Computed values

Task: estimate the DFT (PBEsol) result for Al2GaBAs4 (Pmm2).
Answer: hole conductivity effective mass (directional harmonic mean) 0.177 mₑ, G_Hill 48.63 GPa, Young's modulus E in the Hill approximation 121.6 GPa, maximum phonon frequency at Γ (simulation cell) 586.1 cm^-1, isotropic Poisson ratio (VRH) 0.251 and Vickers hardness (empirical model) 7.342 GPa